Computed values

r²SCAN predicts that orthorhombic PuMo2O7 (space group No. 36) (remark: the magnetic order is undecided) has a magnetic moment of 0.50 μB per atom.
r²SCAN predicts that YAgSe2 (space group P212121) has a magnetic moment of 0.00 μB per atom.
r²SCAN+rVV10 gives cubic NiS (space group No. 225) a magnetic moment of 0.00 μB per atom.
r²SCAN gives KTi4C3O2 (space group R-3m) a magnetic moment of 0.00 μB per atom.